{"compound": "orthorhombic In₂PAs (100) surface", "space_group": "Pmn2₁", "system": "6.3 Å film", "method": "HSE06", "surface energy [J/m²]": 0.66}
{"compound": "Rb2KOCl", "space_group": "Cmcm", "system": "(100) surface, 8.2 Å film", "method": "AM05", "remark": "doubtful: it includes the strain energy of another functional's geometry", "surface energy [J/m²]": 0.32}
{"compound": "orthorhombic Sr₂Pd₂Ga intermetallic", "space_group": "Immm", "system": "(100) facet, 8.6 Å film", "method": "r2SCAN+rVV10", "remark": "doubtful: it includes the strain energy of another functional's geometry", "surface energy [J/m²]": 0.95}
{"compound": "orthorhombic cadmium zinc sulfide (CdZnS₂)", "space_group": "Pmc2₁", "system": "(110) facet, 3.4 Å film", "method": "LDA", "remark": "doubtful: it includes the strain energy of another functional's geometry", "surface energy [J/m²]": 0.49}
{"compound": "cubic NbMnFeAl intermetallic", "space_group": "F-43m", "system": "(110) facet, 8.3 Å film", "method": "LDA", "remark": "doubtful: it includes the strain energy of another functional's geometry", "surface energy [J/m²]": 2.75}
{"compound": "monoclinic Rb₅H₃Cl₂ (100) surface", "space_group": "C2/m", "system": "12.5 Å film", "method": "PBEsol", "surface energy [J/m²]": 0.27}
{"compound": "rhombohedral rubidium platinum arsenide (Rb₄PtAs₂)", "space_group": "R-3m", "system": "(11-20) facet, 14.5 Å film", "method": "r2SCAN+SOC", "remark": "doubtful: it includes the strain energy of another functional's geometry", "surface energy [J/m²]": 0.29}
{"compound": "rhombohedral MgZr₃Rh₄ intermetallic", "space_group": "R-3m", "system": "(11-20) facet, 11.4 Å film", "method": "HSE03", "remark": "doubtful: it includes the strain energy of another functional's geometry", "surface energy [J/m²]": 1.47}